Simulation summary

At the HSE06 on r2SCAN geometries level, an O atom (bonded to 1 In and 2 Ga at 1.85 to 2.04 Å) in amorphous In-Ga-Zn-O (In:Ga:Zn = 1:4:1) (defect-free, melt-quenched sample 7) (remark: such values missed their lab check; a learned potential made the glass) shows a NQCC C_Q for ¹⁷O of 5.67 MHz.
At the DD-PBE0 on HSE06 geometries level, the B-N pair (B_Al–N_i) in aluminium nitride (AlN) (charge 0, spin 1/2, about Cs symmetry, nucleus: Al with 4 N at 1.86 to 1.88 Å, 2.93 Å from the atom with the most spin) (remark: the isotropic part lacks core polarization) shows a ²⁷Al isotropic hyperfine coupling constant of -10.2 MHz and a ²⁷Al anisotropic hyperfine constant b (A∥ = a + 2b) of 0.51 MHz.
At the r2SCAN ΔSCF on r2SCAN+rVV10 geometries level, a Hf atom (bonded to 4 N, and to N of the surface) of intact adsorbed Hf(NMe2)4 on amorphous Si3N4 terminated with 4.3 F and 4.3 NH per nm² (coverage 0.86 × 10¹⁴ cm⁻²) (remark: its lab check passed, but had no case like this; one small patch, and a learned potential made the glass; the surface is metastable, as it has a lower form; its calibration, in a metal, may not carry over; less sure for a transition metal in a compound) shows a Hf 4f7/2 BE (vs. E_vac of the adsorbate-free surface, one-point calibration to experiment) of 20.72 eV.
According to G0W0@ωB97X-D3(BJ)//ωB97X-D3(BJ), gaseous TiCp(OMe)3 (name: (cyclopentadienyl)trimethoxotitanium) (remark: not checked against measurements) has a negative of the energy of occupied level 19 relative to vacuum, counted from the highest, degenerate levels grouped of 27.3 eV and a negative of the energy of occupied level 20 relative to vacuum, counted from the highest, degenerate levels grouped of 29.6 eV.
According to HSE06, Zn on Y's site in cubic Y2O3 (Ia-3) (charge +1, spin 1, on the Y site with 6 O at a mean 2.28 Å, about C2 symmetry, nucleus: Y with 6 O at 2.21 to 2.34 Å, 2.34 Å from the atom with the most spin, mean of 2 alike) (remark: a lower, rearranged state exists; the isotropic part lacks core polarization) has an A_iso(⁸⁹Y) of 2.97 MHz and an axial component b of the ⁸⁹Y hyperfine tensor (where A∥ = a + 2b) of -0.06 MHz.
At the PBEsol on r2SCAN geometries level, Ga interstitial in a-TaC (initial guess: largest voids, structure relaxed, mean across sites) (remark: not checked against measurements; a learned potential made the glass; the glass settled further at some sites; an estimate, as the glass settled further at some sites) shows a dissolution energy relative to bulk Ga of 0.00 eV.
According to rev-vdW-DF2//r2SCAN+rVV10, the reaction O-H* + ZrCp(NMe2)3 → O-Zr(C5H5)(NMe2)2* + HNMe2 (first ligand exchange) on hydroxylated hexagonal-phase La2O3 (0001) (OH coverage = 10.0 nm⁻²) (1.20 nm² surface cell) (remark: r2SCAN+rVV10 missed its lab check on barriers; the path ends above the lowest product, and the step's own rise may be far lower) has a maximum uphill energy along the full pathway through desorption, from any state to any later one of 0.44 eV.
According to LAK on r2SCAN geometries, a Ga atom (bonded to 4 O; to 6 O without the defect; 3.90 Å from the defect) at interstitial H (charge -1; as a hydroxyl; nearest metals Ga at 2.4 Å, Ga at 2.6 Å, Ga at 2.6 Å, Ga at 2.7 Å and Ga at 2.8 Å) in amorphous Ga2O3 (remark: such values missed their lab check; a learned potential made the glass; metals trap two of the electrons; includes a lasting rearrangement of the glass) has a NQCC C_Q for Ga-71 of 28.1 MHz.
At the HSE06 on r2SCAN+rVV10 geometries level, Be and Ti co-doped wurtzite GaN (4.17% and 4.17% of cation sites, respectively) (zero stress, one Ga44Be2Ti2N48 SQS supercell, coherent switching path through the planar layered-hexagonal structure) shows a calculated E_gap (at the transition state) of 2.9 eV.
According to ωB97M-V//ωB97X-D3(BJ), the gas-phase oxidative addition RhCp + HF → RhHCpF (remark: this method missed its lab check on activation energies) has an enthalpic barrier at 298 K from infinitely separated reactants along the triplet reaction path of 50.6 kJ mol⁻¹.
According to ωB97X-D3(BJ), the gas-phase insertion MoCp2Cl2 + SiF2 → Mo(SiClF2)Cp2Cl has a Mo Hirshfeld charge (product) of 0.39 e and a Si Hirshfeld charge (product) of 0.29 e.
According to RPBE//r2SCAN+rVV10, the reaction 1/2 S2(g) → S(surface) on initially bare Au(100), after adsorbing 8.9 S per nm² (1.34 nm² cell) (remark: r2SCAN+rVV10 missed its lab check; a rebuilt layer, which a real surface needn't reach) has an average reaction energy from zero to this coverage of -0.59 eV and an incremental reaction energy, averaged from 5.9 per nm² up to this coverage of -0.16 eV.
According to r2SCAN molecular dynamics, the recoil ejection of HfF from the surface of amorphous HfO2 bearing F, in a rearranged configuration (26.12 eV recoil along the outward surface normal applied to HfF as a unit, bridging ligands included, 4 Hf-O, 2 Hf-F and 1 F-Hf surface bonds, Hf 3.49 Å beneath the topmost atom, 1.19 nm² supercell, T = 0 K, single MD trajectory, fragment taken as the kicked atoms with any ligands carried along, less any that detached) (remark: a learned potential made the glass) has a rise of the departing fragment at 10.21 fs of 0.51 Å, a rise of the departing fragment at 21.59 fs of 1.03 Å, a rise of the departing fragment at 33.96 fs of 1.54 Å, a rise of the departing fragment at 47.51 fs of 2.04 Å, a rise of the departing fragment at 60.82 fs of 2.51 Å and a rise of the departing fragment at 77.79 fs of 3.02 Å.
At the RPBE//r2SCAN+rVV10 level, the removal of one surface atom as H2O(g) on fluorinated ZnO(10-10) (wurtzite, rearranged, with F) + 4.5 adsorbed HF per nm² (1.34 nm² surface cell) (remark: not checked against measurements; a rebuilt layer, which a real surface needn't reach; an upper bound) shows a minimum removal energy over the sites sampled, any ligands coming from the surface of 1.14 eV.
According to LAK on r2SCAN+rVV10 geometries, 2H-WS2 (P63/mmc) with Sn on 4.17% of the W sites (7.7×10²⁰ cm⁻³) (bulk layered crystal, periodic array of neutral dopants, at the undoped r2SCAN+rVV10 lattice, no spin-orbit coupling) (remark: not checked against measurements) has a calculated E_C − E_V of the undoped host of 1.193 eV.
According to rev-vdW-DF2, the reaction W(CH3)6* + H* → W(CH3)5* + CH4* on Si-terminated tetragonal WSi2(112) precovered with 7.2 H per nm² (1.24 nm² cell) has a stretched W-C bond length in the TS geometry (bond breaking) of 2.37 Å, a C-H separation at the saddle point for the nascent bond of 1.57 Å, a ν‡ (magnitude of the imaginary frequency, fixed slab) of 863 1/cm, a net Bader charge on the adsorbate in the activated complex of -0.28 e and a zero-point energy correction to the forward activation energy of -0.03 eV.
At the r2SCAN+rVV10 level, an isolated copper adatom on a two-layer pseudomorphic copper film on the (110) surface of tungsten (remark: the added element's arrangement is assumed) shows a d_min(adatom–Cu) at the saddle point of the lowest-energy hopping path of 2.33 Å, a h_TS of the easiest hop (zero at the clean surface's outermost atom) of 0.74 Å, a QTAIM (Bader) charge at the saddle point of the lowest-barrier hop of -0.10 e and an absolute Hirshfeld spin moment of the adatom at the saddle point of the easiest hop of 0.00 Bohr magnetons.
At the HSE06 level, the C-Mg pair (C_Al–Mg_Al) in alpha-aluminium oxide (R-3c) (charge +3, spin 3/2, about C1 symmetry, nucleus: Mg with 6 O at 1.94 to 2.11 Å, part of the defect, 3.57 Å from the atom with the most spin) (remark: the ground state is unsure; the isotropic part lacks core polarization) shows an isotropic HFCC of magnesium-25 of 0.01 MHz and an axial component b of the ²⁵Mg hyperfine tensor (A_∥ = A_iso + 2b) of -0.05 MHz.
At the PBEsol on HSE06 geometries level, a regular C-C bond with added NH (charge 0; 0.1 Å into the 4H-SiC from the interface at the Si face (0001) of 4H-SiC; nearest its centre are N at 0.9 Å, C at 0.9 Å and H at 1.2 Å) in a stack of SiO2 on the polar planes of SiC (4H polytype, model 4) (remark: atoms' shifts narrowly missed their lab check; one small model of the interface; a bond of the stack has broken; the named bond stays whole, and another breaks) shows an initial-state C 1s binding energy shift due to the defect, for a single atom 0.9 Å from the defect centre of 0.94 eV, an initial-state C 1s binding energy shift due to the defect, for a single atom 1.5 Å from the defect centre of -0.09 eV, an initial-state C 1s binding energy shift due to the defect, for a single atom 2.2 Å from the defect centre of -0.08 eV, an initial-state C 1s binding energy shift due to the defect, for a single atom 2.3 Å from the defect centre of -0.08 eV, an initial-state Si 2p binding energy shift due to the defect, for a single atom 2.5 Å from the defect centre of 0.05 eV and an initial-state Si 2p binding energy shift due to the defect, for a single atom 2.6 Å from the defect centre of -0.01 eV.
According to ωB97X-D3(BJ), an intermediate of the gas-phase ligand exchange TiF4 + TiCl4 → TiClF3 + TiCl3F (singlet, with both the old and the new bonds) has a separation of the titanium and fluorine atoms between which the reaction forms a bond of 1.86 Å and a titanium-fluorine bond order from Mayer analysis for the bond that the reaction forms of 0.58.
At the r2SCAN+rVV10 level, the reaction B-N + HBr → B-Br + H-N of one molecule with one B-N bond in amorphous sp²-bonded BN (at one 1.44 Å bond picked as typical, with the attacked B bonded to 3 N, and the leaving N to 3 B at angles of 110° and 119° to the bond, at the transition state) (remark: the glass is a bond-switching model; the highest of 3 saddles) shows a ν_imag (rest of the glass frozen) of 307 1/cm, an interatomic distance from the attacked B center to the leaving-group N of 1.48 Å, a distance between the attacked B and the Br of the molecule of 3.09 Å, a distance between the Br of the molecule and the transferred H of 1.59 Å and a N(leaving)–H(transferred) distance of 1.50 Å.
At the optB88-vdW//rev-vdW-DF2 level, the reaction Rh(C2H4)2(acac)* → Rh(C2H4)2* + acac* on Rh(111) precovered with 10.2 O per nm² (1.57 nm² cell, acac: acetylacetonate) (remark: the same calculation in rev-vdW-DF2 missed its lab check on clean surfaces' barriers; it binds differently on the clean surface) shows a transition-state destabilisation relative to the clean surface, both energies referenced to the gas (positive = less stable) of 1.91 eV.
According to r2SCAN+rVV10, the etch step (*C)CH3 → *CH + CH2(g) (CH2 leaving; once the site has reacted with 2 H2) on diamond(100)-(2×1), with one H on each dimer atom (1.01 nm² cell) (remark: may include the relief of strain in an etched pit) has a zero-point correction to the reaction energy to the separated products of -0.28 eV.
At the r²SCAN level, dissolved Mg in Ti5Si3 (P63/mcm) (rich limits set by the pure elements or spontaneous vacancies, ignoring other compounds) (remark: this method missed its lab check; this route is in doubt) shows a Ti-rich equilibrium activation enthalpy of diffusion via V_Ti, with its most stable site as the zero of energy of 5.60 eV and an equilibrium activation energy Q for diffusion via Ti vacancies in the Si-rich limit, measured from its lowest-energy site of 4.30 eV.
According to PBEsol on r2SCAN geometries, Mo migration by the interstitial mechanism in Ta4N3 (I4/mmm) (vacancy-ordered rock-salt structure) (remark: not checked against measurements; a lower path may be missing) has a migration barrier in all three dimensions of 2.74 eV and a solution energy at the highest saddle point, relative to bulk Mo of 10.89 eV.
At the optB86b-vdW on r2SCAN geometries level, K on Co's site in CoSi2 (Fm-3m) (rich limits set by the pure elements or spontaneous vacancies, ignoring other compounds) (remark: not checked against measurements) shows a solution energy of K under Co-rich conditions, relative to bulk K of 6.55 eV and a solution energy of K under Si-rich conditions, relative to bulk K of 5.21 eV.
According to RPBE//r2SCAN+rVV10, the reaction AlMe3 → AlMe2* + Me* (dissociative adsorption) on clean nickel (111) surface (0.83 nm² surface cell) (remark: r2SCAN+rVV10 missed its lab check on barriers; a lower path may exist) has an activation energy with respect to the adsorbed reactant of 0.03 eV, a transition-state energy relative to the separated reactants of -0.06 eV and a reverse barrier height E_b,rev of 0.35 eV.
According to optB88-vdW//rev-vdW-DF2, the deposition reaction Mo(C6H6)2 + 2 SiHCl3 + 2 H2 → MoSi2 + 2 C6H6 + 6 HCl (solid MoSi2, all other species gaseous) (remark: this method missed its lab check, putting depositions too far uphill) has a reaction free energy at 200 °C with each gas at 1 bar of -0.01 eV.
According to r²SCAN, Zn on Ga's site near the interface of Al2O3 on GaN(0001) (3.4 Å into the GaN from interface 1, the Ga face, (0001), of GaN against Al2O3) (remark: one site in one model; shallow levels aren't counted) has a thermodynamically stable charge state for E_F at the GaN valence band maximum of 0.00 e and a stable charge state for the Fermi level at the GaN conduction band minimum of -1 e.
According to HISS, Sn at the Al position in rhombohedral perovskite lanthanum aluminum oxide (spin-polarized, total moment 1 μB at charge state 0 and 0 μB at charge state -1) (remark: one charge is never the lowest (negative U); such values missed their lab check) has a vertical absorption energy for exciting an electron from the defect at charge -1 to the conduction band of 2.32 eV and a vertical optical emission energy, defect to valence band, charge -1 before capture of 3.84 eV.
At the r²SCAN level, cubic BN (F-43m) with a 1.56% Be fraction on the B sublattice (1.3×10²¹ cm⁻³) (neutral dopants on a regular lattice, r2SCAN cell of the dopant-free crystal, SOC off) (remark: not checked against measurements) shows a Fermi level depth below the valence band maximum (undoped host, rigid-band approximation, same hole concentration) of 0.202 eV and an electronic density of states at E_F from the undoped band structure, held rigid with the same number of valence band holes of 9.9e+21 per eV per cm³.
According to HSE06 on r2SCAN geometries, a Zn atom (bonded to 4 O at 1.90 to 2.00 Å) in amorphous Ga-Zn oxide (Ga:Zn = 1:5) (defect-free, quenched sample 3) (remark: such values missed their lab check; a learned potential made the glass) has a ⁶⁷Zn NQCC (C_Q) of -19.4 MHz.